Simulation summary

3-layer H-MoTe2 with AbA CaC AbA stacking (bottom-up stacking notation, uppercase anions, clamped-ion calculation in an external out-of-plane field D/ε0 (up is positive), top-minus-bottom vacuum potential difference with the external ramp removed) was studied in DFT (LDA) (remark: not checked against measurements), where its electrostatic potential difference at -2 V/nm (above minus below, excluding the applied field's own drop) equals -3795.2 mV, its electrostatic potential difference at -1 V/nm (above minus below, excluding the applied field's own drop) equals -1898.9 mV, its electrostatic potential difference at -0.4 V/nm (above minus below, excluding the applied field's own drop) equals -759.7 mV, its electrostatic potential difference at 0 V/nm (above minus below, excluding the applied field's own drop) equals 0.0 mV, its electrostatic potential difference at 0.4 V/nm (above minus below, excluding the applied field's own drop) equals 759.6 mV and its electrostatic potential difference at 1 V/nm (above minus below, excluding the applied field's own drop) equals 1898.9 mV. The reaction AsH3(g) → AsH2* + H* (dissociative adsorption; AsH2 goes to the Si atom and H to the Ge atom) at neighbouring atoms of two dimers in one row (bare Si and bare Ge) on clean Si(001)-2x1 (surface supercell of 2.36 nm²) was studied in transition-state theory on rev-vdW-DF2//r²SCAN+rVV10 (remark: r2SCAN+rVV10 missed its lab check on barriers; a state with two lone dangling bonds may have a lower, spin-polarized form), where its lg(k/s⁻¹), adsorbed state → TS, at 1000 °C equals 11.2. W on the C site in 3C-carborundum (using elemental reference phases for the atomic chemical potentials) was studied in hybrid DFT (HSE06) (remark: a hybrid suits this metal reservoir poorly; not checked against measurements), where its defect formation enthalpy with the Fermi energy at midgap equals 8.14 eV, its equilibrium charge state for a mid-gap Fermi level equals 2 e, its defect formation energy at the valence band maximum (q = +2) equals 5.91 eV, its defect formation energy at the valence band maximum (q = +1) equals 7.26 eV and its defect formation energy at the valence band maximum (q = 0) equals 9.12 eV. Within ωB97X-D3(BJ), gaseous Mo(NtBu)Cl2⁺ (doublet, cation of: (tert-butylimido)dichloromolybdenum) is found to have a q_Hirshfeld(Mo) of 0.87 e, a total Hirshfeld charge of the NC(CH₃)₃ imido fragment of 0.22 e, a partial charge per Cl atom (Hirshfeld) of -0.04 e, a Hirshfeld spin population on the Mo atom of 0.98, a Hirshfeld spin on the t-butylimido ligand of -0.07 and a Hirshfeld spin population per Cl atom of 0.05. Within DFT (PBEsol), a (110) superlattice of rutile TiO2 and ZrO2 (1 and 3 cation planes in turn, stress-free, space group Pm) (remark: not checked against measurements) is found to have an ω_min of the optical phonons at Γ (48-atom cell, nonanalytic term excluded) of 42 cm⁻¹ and an ω_max(Γ) (optical modes, 48-atom cell, no LO-TO splitting) of 792 cm⁻¹. The reaction O-H* + Ru(EtCp)(dmpd) → O-Ru(EtCp)* + Hdmpd (first ligand exchange; dmpd = 2,4-dimethylpentadienyl) on hydroxylated α-Al2O3(0001), with 15.3 bridging OH per nm² (1.37 nm² cell) was studied in r²SCAN+rVV10 (remark: this method missed its lab check on barriers; a higher saddle may lie on the way; a lower path may exist; the saddle covers only part of the step), where its ΔE‡ (from the adsorbed state) equals 2.97 eV, its saddle-point energy relative to the separated reactants equals 1.92 eV and its reverse activation energy from the adsorbed products equals 0.73 eV. Within r²SCAN+rVV10//rev-vdW-DF2, the surface reaction Al(CH3CH(CH2)CH3)3Br(ads) → Al(CH3CH(CH2)CH3)3(ads) + Br(ads) on aluminum-terminated γ-TiAl(110) (remark: this method puts whole depositions too far uphill; the slab's lower magnetic state isn't used) is found to have a reaction energy with each species adsorbed separately of 0.00 eV. wurtzite-structure GaN with 16.7% of its cation sites occupied by Sc ((0001) epitaxial film, -1% biaxial strain, alloy modeled by one Ga40Sc8N48 SQS) was studied in DFT (LDA) (remark: not checked against measurements), where its clamped static relative permittivity perpendicular to the c axis equals 10.15 and its ε∥(0) for E ∥ c at fixed strain equals 11.61. Se on the O site in IGZO (ZnInGaO4) in R3m (ordered structure, O site coordinated by 1 Ga and 3 Zn, neutral charge state, directionally averaged) was studied in r²SCAN + T-matrix and Boltzmann transport (remark: this method missed its lab check; the real, disordered material conducts heat much less well), where its threshold defect concentration (10% decrease in lattice thermal conductivity κ_lat, 300 K) equals 2.7e+19 cm^-3 and its threshold defect concentration (50% decrease in lattice thermal conductivity κ_lat, 300 K) equals 8.7e+20 cm^-3. the N adatom on GaN(0001) with 0.75 ML OH and 0.25 ML H2O (per top-layer Ga atom) (0.95 adsorbates per nm²) was studied in r²SCAN+rVV10 (remark: the slab has an unscreened polarization field; the surface is metastable, as it has a lower form; at best metastable, as a reacted form is lower in r2SCAN+rVV10; a bond of the surface opens), where its surface deformation energy equals 3.52 eV, its ΔE_int of the deformed adsorbate and slab equals -4.59 eV, its nonlocal dispersion contribution to the adsorption energy equals -0.12 eV, its change in vibrational zero-point energy (ZPE) due to adsorption equals 0.12 eV and its maximum adsorbate vibrational wavenumber (harmonic approximation) equals 1200 cm⁻¹. N on the O site neighboring N on the O site in m-hafnium dioxide (charge -1, spin 1/2, on the O site with 4 Hf at a mean 2.20 Å and the O site with 4 Hf at a mean 2.20 Å, about Ci symmetry, nucleus: O with 3 Hf at 2.03 to 2.11 Å, 2.94 Å from the atom with the most spin, mean of 2 alike) was studied in r²SCAN on HSE06 geometries (remark: this charge is never the stable one; in a test radical the isotropic part was over 25% off the all-electron value), where its ¹⁷O isotropic hyperfine coupling constant equals -2.78 MHz and its anisotropic ¹⁷O hyperfine coupling constant b (A∥ = a + 2b) equals -1.28 MHz. Within r²SCAN on r²SCAN+rVV10 geometries, a C atom (bonded to 3 H and C, and to Ru of the surface) of intact adsorbed acetylacetone (enol) on clean RuAl(110) (adsorbate coverage of 1.00 per nm²) is found to have an atoms-in-molecules (AIM) charge on C in the ground state of -0.04 e, a final-state Bader charge of C, including the core-hole charge of -1.11 e and an adsorbate Bader electron gain in the core-hole state (overstates charge transfer) of 0.64.